Simulation summary

[DFT (PBE)] carborundum (SiC) (space group No. 187), (11-20) surface plane, 7.7 Å film: surface formation energy = 1.7 J/m2; vs experimental value: SiC (phase not stated): mean surface energy 2.8 J/m² (ceramic)
[PET-MAD-S 1.6 (machine-learned potential)] orthorhombic CsPbBr3 (space group Pnma), (010) surface, 4.5 Å film: surface formation energy = 0.1 J/m2
[DFT-LDA] Hg5Se4Te (100) (space group No. 119), 8.8 Å film (remark: doubtful: it includes the strain energy of another functional's geometry): surface formation energy = 0.3 J/m2
[r2SCAN meta-GGA] Cu2Sb-type manganese aluminum germanide (100) (space group No. 129), 3.8 Å film (remark: doubtful: it includes the strain energy of another functional's geometry): surface formation energy = 1.3 J/m2
[RPBE] MnMgN2 (110) (space group No. 122), 9.6 Å film (remark: doubtful: it includes the strain energy of another functional's geometry): surface formation energy = 1.2 J/m2
[PET-MAD-S 1.6 (machine-learned potential)] rock-salt ScN (space group Fm-3m), (110) surface, 11.2 Å film: surface formation energy = 3.1 J/m2
[DFT (PBEsol)] NiHfSi2 (100) (space group No. 31), 3.8 Å film: surface formation energy = 1.7 J/m2
[AM05] Al5P2As3 (11-20) (space group No. 160), 6.0 Å film (remark: doubtful: it includes the strain energy of another functional's geometry): surface formation energy = 0.9 J/m2
[DFT (PBE)] Ti2Hf (100) (space group No. 12), 15.9 Å film: surface formation energy = 2.1 J/m2
[PET-OMat-S (machine-learned potential)] ZnMgTe2 (11-20) (space group No. 160), 6.6 Å film: surface formation energy = 0.3 J/m2
[r2SCAN meta-GGA] ZrO2 (space group P42/nmc), (100) surface, 3.6 Å film: surface formation energy = 1.0 J/m2; vs experimental value: ZrO2 (tetragonal, P42/nmc): mean surface energy 0.9 J/m² (nanostructure, surface enthalpy, nanocrystalline samples, area from XRD crystallite size, oxide melt solution calorimetry)
[DFT (PBEsol)] Ni (space group Fm-3m), (001) surface, 8.7 Å film: surface formation energy = 2.7 J/m2; vs experimental value: Ni (Fm-3m): mean surface energy 1.82 J/m²
[MACE-MPA-0 (machine-learned potential)] tantalum(V) oxide (Ta2O5) (space group No. 65), (010) surface plane, 13.0 Å film: surface formation energy = 0.7 J/m2
[PBE+D3(BJ)] GaBAsSb (space group R3m), (11-20) surface, 7.7 Å film (remark: doubtful: it includes the strain energy of another functional's geometry): surface formation energy = 0.9 J/m2
[DFT (PBE)] chalcopyrite lithium indium ditelluride (110) (space group No. 122), 9.2 Å film: surface formation energy = 0.3 J/m2
[MACE-MPA-0 (machine-learned potential)] CoP (space group Pnma), (001) surface, 8.2 Å film: surface formation energy = 1.6 J/m2